First-principles data

Al5 Cr1 Y1 (P4/mmm, #123) / r²SCAN / local magnetic moment on Y: -0.04 μ_B / local magnetic moment on Cr: 2.76 μ_B